Within r2SCAN+rVV10, the reaction Zr* + 4 F* + PMe3(g) → Zr vacancy + ZrF4(PMe3)(g) at a top Zr atom (originally bonded to 6 F; already out on the surface, 6.4 Å from its lattice site) on fluorinated monoclinic ZrO2(-111), with 18.0 F per nm² (in a rebuilt form of the surface, 1.33 nm² cell) (remark: not checked against measurements; the surface has many rebuilt forms, and lower ones may exist; the surface is metastable, as it has a lower form) is found to have an overall reaction energy, normalised to the number of atoms removed of 1.61 eV.

Within RPBE//r2SCAN+rVV10, the reaction Al* + 3 F* + 3 CH3COOH(g) → Al vacancy + Al(CH3COO)3(g) + 3 HF(g) at a top Al atom (originally bonded to 5 F) on α-AlF3(01-12) at its fivefold site (1.92 nm² cell) (remark: r2SCAN+rVV10 missed its lab check on which materials etch) is found to have an overall reaction energy, normalised to the number of atoms removed of 3.41 eV.

Within ωB97M-V//r2SCAN+rVV10, the etch reaction YF3(s) + 2 CH3OH(g) → YF(OCH3)2(g) + 2 HF(g) of bulk YF3 (Pnma) (remark: only r2SCAN+rVV10 has a lab check's verdict) is found to have an overall reaction energy, normalised to the number of atoms removed of 5.94 eV.